Formula & Space group & Functional & Result \\
\hline
UPt$_4$B & P6/mmm, #191 & DFT (PBEsol) & formation energy -0.4 eV atom⁻¹ \\
C$_6$Cl$_2$P$_2$S$_4$ & P2$_1$/c, #14 & HSE06+D3(BJ) & computed min. direct gap 1.017 eV; directionally averaged hole effective mass (harmonic mean) 1.980 m_e \\
V$_2$Ta$_4$C$_3$N$_3$ & P3m1, #156 & MS-PBEl & density of electronic states g(E) within roughly 0.4 eV on either side of the Fermi level 0.572 states/eV per atom \\
Pt$_2$SiGe$_2$ & R3m, #160 & DFT (r2SCAN) & density of electronic states g(E) within roughly 0.2 eV on either side of the Fermi level 0.376 states/eV per atom \\